First-principles data

| Compound | Symmetry | System | Method | Remark | Result |
|---|---|---|---|---|---|
| one added water molecule (whole or as two hydroxyls) in amorphous In-Zn oxide (In:Zn = 1:3) | - | Fermi level at the conduction band minimum, against water vapour | r2SCAN | a learned potential made the glass; not checked against measurements, and a related check on crystals missed; without dispersion | standard deviation over sites beside voids of the formation energy (charge 0, as two hydroxyls) 0.27 eV |
| reaction cyclo[CH2CHCHCHCHCH]* → C6H6* + H* on Si-terminated Mo5Si3(110) | - | - | harmonic transition-state theory on r2SCAN+rVV10//rev-vdW-DF2 | the same calculation in rev-vdW-DF2 missed its lab check on barriers | log10 of the forward rate coefficient in s⁻¹ at 200 °C 5.2; log10 of the forward rate coefficient in s⁻¹ at 300 °C 6.7; log10 of the forward rate coefficient in s⁻¹ at 400 °C 7.7; log10 of the reverse rate constant in s⁻¹ at 300 °C, per site at unit coverages 4.3 |
| wz-ZnO with a cation-site Cd concentration of 25% | - | (0001)-oriented film at +2% biaxial strain, single Zn36Cd12O48 special quasirandom structure, monodomain | LDA | the same calculation in r2SCAN+rVV10 missed its lab check; the gap is narrow, which makes responses unsure | piezoelectric strain coefficient d33,f of a clamped thin film, normal to the film plane 10.88 pm/V |
| inward diffusion of H at the W(110) surface | - | 1.8 H atoms/nm², from its most stable site on the surface to that up to 2.15 Å deep, no tunneling | BEEF-vdW + harmonic transition-state theory on rescaled rev-vdW-DF2 geometries and vibrations | - | log10 k (k in s⁻¹) at 200 °C -6.8; log10 k (k in s⁻¹) at 300 °C -3.4; log10 k (k in s⁻¹) at 400 °C -0.9 |
| F dopant at the O site of amorphous In-Ga-O with cation ratio In:Ga = 3:1 | - | charge -1, as a fluoride ion, with two electrons trapped near it, with F bonded to Ga at 1.86 Å | r2SCAN | a learned potential made the glass; in a larger cell the conduction band may take its electrons | highest harmonic wavenumber of the defect with the host atoms frozen 430 cm⁻¹; Bader charge on that F atom -0.81 e |
| reaction Mo((CH3)3CN)2(N(CH3)2)2* → Mo((CH3)3CN)2(N(CH3)2)* + N(CH3)2* on Mo(110) precovered with 3.4 C2H5 per nm² | - | simulation cell of 1.75 nm² in the surface plane | rev-vdW-DF2 | this method missed its lab check on clean surfaces' barriers; the layer rearranges into a higher form than its reference, and a lower one may exist; the barrier may be too high, as the path starts above the reactants' lowest state | activation energy from the adsorbed reactant 0.49 eV |
| SiOCH model surface of methylated a-SiO2 (2.8 Si-CH3/nm², 1.4 OH/nm²) | - | reaction Hhfac → hfac* + H* (by O-H scission, opening one of the surface's Si-O bonds; Hhfac = hexafluoroacetylacetone (enol)), in-plane cell area 1.45 nm², pressure of the gas 10 Pa | transition-state theory on HSE06-D3(BJ)//r2SCAN+rVV10 | r2SCAN+rVV10 missed its lab check on sticking probabilities; one patch of a glass that a learned potential made; the product can fall back, so it assumes a further step that takes 1 s; the slab may have a lower form; with estimated vibrations | log10(r_net / s⁻¹) per site at 150 °C, competing reactions neglected -19.4; log10(r_net / s⁻¹) per site at 250 °C, competing reactions neglected -18.5; log10(r_net / s⁻¹) per site at 350 °C, competing reactions neglected -17.8; log10(r_net / s⁻¹) per site at 450 °C, competing reactions neglected -17.4 |
| one Au atom on free-standing monolayer 1H-WSe2 with one Se vacancy in the upper face | - | - | r2SCAN+rVV10 | not checked against measurements | Ea for penetration of the sheet from above, from the landing site 5.67 eV; bottom-to-top penetration barrier (Eb) from the as-landed adsorbed state 3.43 eV |
| oxygen vacancy complexed with hydrogen in the vicinity of the interface of amorphous Al2O3 with bixbyite-type In2O3(001) | - | 0.0 Å deep in bixbyite-phase In2O3, relative to interface 1 | HISS | one site in one model; the passivant doesn't stay bonded at the defect; a nearby site is lower; a lower state of another sort isn't counted; the same calculation in HSE06 missed its lab check | +3/+1 transition level above the VBM of bixbyite In2O3 2.53 eV |
| MoPt | Pmma | r²SCAN geometry, b < a < c setting | HSE06 + Boltzmann transport with a constant mean free path | not checked against measurements | three-axis-averaged transverse orbital Δρ/ρ(0) at Bℓ = 100 T nm (ℓ the mean free path) 0.71 %; three-axis-averaged transverse orbital Δρ/ρ(0) at Bℓ = 1000 T nm (ℓ the mean free path) 22 %; orbital Δρ∥/ρ0 averaged over three axes at Bℓ = 100 T·nm 0.25 %; orbital Δρ∥/ρ0 averaged over three axes at Bℓ = 1000 T·nm 5.8 % |
| rock-salt ZrN | - | diffusion of N-site As via N vacancies, path: the lowest for long-range travel | RPBE | not checked against measurements | activation energy for migration 3.40 eV |
| O vacancy near the interface of HfO2/SiO2 on Si(110) | - | 0.3 Å into the amorphous SiO2 from interface 1, the upper (110) face of Si against SiO2, total charge 0, reaction: Si-Si + H2 → Si-H + H-Si | r2SCAN | one path at one site in one model; not checked against measurements | initial-state energy relative to the isolated neutral site and gas-phase H2 0.02 eV; saddle-point energy relative to the neutral site and H2 at infinite separation 1.19 eV; ΔEFS vs. neutral site + H2(g) -1.15 eV |
| a Si dangling bond (backed by three C) near the interface of SiO2 on 4H-SiC(11-20) | - | 0.8 Å into the 4H-SiC from interface 2, total charge 0, reaction: Si-H → H in one of that atom's back bonds | r2SCAN | one path at one site in one model; an end point may not be fully relaxed; only H's modes are counted; the same calculation in HSE06 missed its lab check | zero-point energy of the transition state minus that of the reactant state, with hydrogen -0.071 eV; ΔE_ZPE‡ (forward, D) -0.050 eV; change in reverse barrier height due to zero-point energy, H case -0.089 eV; ΔE_ZPE,rev (D) -0.063 eV; zero-point energy correction to the reaction energy, with hydrogen 0.018 eV; ZPE correction to ΔE_rxn with D in place of H 0.013 eV |
| clean β-Si3N4(10-10) surface | - | etch step *NH + HBr(g) → Br (on 1 Si) + *NH-H (HBr splitting its H-Br bond; once the site has reacted with 1 HBr), periodic slab with a lateral area of 1.32 nm² | r2SCAN+rVV10 | - | zero-point energy correction to the barrier relative to the adsorbed reactant 0.00 eV; change in zero-point energy from the separated reactants to the transition state 0.04 eV; ZPE correction to E_ads (before reaction) 0.04 eV |
| first transition state in the aqueous oxidation of the In-Sb bond of InCl2(H2O)-SbH2 (a cluster model of InSb) by H2O2 | - | 3 further explicit waters, etchant at 1 mol/L, multistep oxidation; at this point: Sb-O forms, O-O breaks and 3 H transfers | B3LYP-D4/C-PCM | - | distance between the central In and the leaving Sb 2.800 Å; imaginary frequency magnitude 516 cm⁻¹ |
| a-In–Ga–Zn–O with cation ratio In:Ga:Zn = 1:3:6 | - | O atom (bonded to 2 In, 1 Ga and 1 Zn; 3.34 Å from the defect) at an O vacancy holding two H (charge +2; as one H on metal and a hydroxyl; the missing O was bonded to 1 In, 1 Ga and 1 Zn; nearest metals Ga at 2.1 Å, Zn at 2.5 Å, In at 2.7 Å, Zn at 3.3 Å and Ga at 3.5 Å) | r2SCAN | not checked against measurements; a learned potential made the glass; without the cell's charged background, about 0.2 eV higher per unit of positive charge; with the core hole its sign may differ | initial-state ΔBE(O 1s) vs. the O mean in the defect-free film 0.40 eV; initial-state O 1s core-level binding energy shift relative to the same atom in the defect-free structure 0.35 eV |
| N-for-Se substitution in a freestanding monolayer of InSe | - | - | HSE06 | not checked against measurements | neutral defect formation energy referenced to N2 gas and solid Se 3.29 eV |
| am-Ti38B25N37 | - | without spin polarization, covalent radii sum plus 0.45 Å tolerance for neighbours | r2SCAN | a learned potential made the glass | average number of B neighbors around B 1.42; mean B-N coordination number (N around central B) 1.22; mean B-Ti coordination number (Ti around central B) 4.91; mean N-B coordination number (B around central N) 0.81; mean N-Ti coordination number (Ti around central N) 4.15; mean Ti-B coordination number (B around central Ti) 3.27 |
| clean (0001) surface of Ru | - | reaction Me* + H* → CH4 (ligand's removal by adsorbed hydrogen; following CH4 → Me* + H*), 1.01 nm² slab cell | RPBE//r2SCAN+rVV10 | not checked against measurements | net reaction energy to the desorbed, separated products -0.23 eV; reaction energy to the adsorbed products, before desorption 0.06 eV; desorption energy of the gaseous product -0.29 eV |
| Sc5Rh2In4 | Pbam | r2SCAN structure, axes c < a < b | r2SCAN+SOC + Boltzmann transport with a constant mean free path | the same calculation in r2SCAN missed its lab check; so anisotropic that a polycrystal's value can lie far from the mean | single-band carrier concentration at 295 K from the absolute value of the mean RH 4.52 ×10²² cm⁻³; Hall-effect mobility at 295 K per nm of carrier mean free path 0.598 cm²/Vs |
| bixbyite In2O3 | Ia-3 | N_{O}-Si_{In} associate, charge +1, spin 1/2, on the In site with 6 O at a mean 2.19 Å, about C1 symmetry, nucleus: O with 4 In at 2.16 to 2.18 Å, 2.77 Å from the atom with the most spin | HSE06 | this charge is never the stable one | atomic p spin population ρp (PAW sphere) 0.020 electrons |
| HF-mediated Y–O bond scission in the Y2O3 model cluster YF2(H2O)-OY(OH)2(H2O) in water | - | 3 additional explicit H₂O, etchant at 1 mol L⁻¹, path starting with binding of the new group at the metal center | LC-ωPBE-D3(BJ)/SMD//B3LYP-D4 | this method missed its lab check; the metal has fewer neighbors than in many solids, so may react far more easily than its film; the metal may hold too few waters; ωB97M-V's barriers on metals are below measured ones; forms with a further bridge, which can be much lower, were left out | Gibbs free energy barrier at 25 °C (largest rise from the reactants or any preceding minimum) 42.4 kJ mol⁻¹; log10 of the per-bond transition state theory rate in s⁻¹ at 25 °C in 1 M etchant 5.4 |
| Ir on W(100) in pseudomorphic registry | - | - | r2SCAN+rVV10 | - | biaxial coherency strain relative to the film's own unstrained face-centered cubic (100) plane (positive in tension) 16.6 %; equi-biaxial in-plane strain referenced to volume-matched bcc (100) (positive = tensile) 3.9 % |
| polar orthorhombic (Pca21) HfO2 with Gd on 6.25% of the cation sites and compensating vacancies on 1.56% of the O sites | - | zero stress, single Hf30Gd2O63 SQS, single domain, axis 1 ∥ long axis, axis 3 ∥ P (fluorite reference) | PBEsol | not checked against measurements | piezoelectric tensor element e33 -1.33 C/m²; piezoelectric tensor element e31 -1.36 C/m²; piezoelectric tensor element e32 -1.38 C/m²; piezoelectric tensor element e15 -0.20 C/m²; piezoelectric tensor element e24 0.64 C/m² |
| isolated C⁰–Sb⁰ atom pair | - | lowest-energy state found, with respect to the isolated atoms | scalar-relativistic CCSD(T) | not checked against measurements | interaction energy at a separation of 0.2 Å 5879.6 eV; interaction energy at a separation of 0.25 Å 3665.8 eV; interaction energy at a separation of 0.3 Å 2406.9 eV; interaction energy at a separation of 0.35 Å 1663.6 eV; interaction energy at a separation of 0.4 Å 1200.5 eV; interaction energy at a separation of 0.45 Å 887.5 eV |
| a-In–Ga–Zn–O with cation ratio In:Ga:Zn = 3:1:1 | - | O atom (bonded to 2 In, 1 Ga and 1 Zn; 3.43 Å from the defect) at an O vacancy (charge 0; the missing O was bonded to 2 In and 1 Zn; nearest metals In at 2.0 Å, Zn at 2.1 Å, In at 2.6 Å, In at 2.7 Å and Ga at 3.4 Å) | LAK on r2SCAN geometries | such values missed their lab check; a learned potential made the glass; it may ionize in a larger cell | ¹⁷O NMR quadrupolar coupling parameter C_Q 2.64 MHz |
| gaseous In(OiPr) | - | name: isopropoxoindium | binary-encounter-Bethe (BEB) theory on Hartree-Fock orbitals with an ωB97M-V threshold | not checked against measurements | ⟨σ_ion v⟩ for Maxwellian electrons at kT_e = 2 eV 4.8e-16 m³/s; ⟨σ_ion v⟩ for Maxwellian electrons at kT_e = 3 eV 3.3e-15 m³/s; ⟨σ_ion v⟩ for Maxwellian electrons at kT_e = 5 eV 1.9e-14 m³/s; ⟨σ_ion v⟩ for Maxwellian electrons at kT_e = 10 eV 9.4e-14 m³/s |
| CFCO* on Cu(111) | - | - | rev-vdW-DF2 | this method missed its lab check | ΔEf [H2O(g)/CH4(g)/HF(g)/H2(g) reference] 5.08 eV |
| Ce-doped wurtzite Zn0.67Mg0.33O with Ce on 4.17% of cation sites and charge-compensating vacancies on 4.17% of cation sites | - | fully relaxed Zn28Mg16Ce2O48 supercell, one special quasi-random structure | HSE06 | not checked against measurements | κ⊥ (static, perpendicular to c, fixed strain) 7.65; static dielectric constant along c at fixed strain 10.30 |
| a-In–Ga–Zn–O with cation ratio In:Ga:Zn = 2:3:1 | - | O atom (bonded to 2 In and 1 Ga; 2.25 Å from the defect) at an O vacancy holding two H (charge +2; as one H on metal and a hydroxyl; the missing O was bonded to 2 In, 1 Ga and 1 Zn; nearest metals Ga at 1.8 Å, In at 2.2 Å, Zn at 2.5 Å, In at 2.5 Å and In at 3.6 Å) | HSE06 on r2SCAN geometries | such values missed their lab check; a learned potential made the glass | ¹⁷O NMR quadrupolar coupling parameter C_Q 5.69 MHz |
| isolated Li⁰–Br⁰ atom pair | - | lowest-energy state found, with respect to the isolated atoms | scalar-relativistic ωB97M-V | not checked against measurements | interaction energy at a separation of 0.1 Å 7370.3 eV; interaction energy at a separation of 0.125 Å 5120.1 eV; interaction energy at a separation of 0.15 Å 3709.5 eV; interaction energy at a separation of 0.2 Å 2118.2 eV; interaction energy at a separation of 0.25 Å 1324.7 eV; interaction energy at a separation of 0.3 Å 893.6 eV |
| a-In–Ga–Zn–O with cation ratio In:Ga:Zn = 1:1:2 | - | O atom (neighbours Zn at 1.98 Å (which has 4 O), Zn at 2.01 Å (4 O), Zn at 2.12 Å (4 O), In at 2.25 Å (5 O); 2.31 Å from the defect) at interstitial H (charge 0; as H on metal; nearest metals Zn at 1.8 Å, Zn at 2.4 Å, Zn at 2.4 Å, Zn at 2.7 Å and Zn at 3.1 Å) | r2SCAN | a learned potential made the glass; this form is never the stable one in HSE06 | ¹⁷O isotropic hfcc -47.0 MHz; ¹⁷O hyperfine coupling Axx (smallest-magnitude principal value) -23.0 MHz; principal ¹⁷O HFCC (middle in magnitude) -23.0 MHz; ¹⁷O hyperfine tensor eigenvalue of greatest magnitude -95.0 MHz |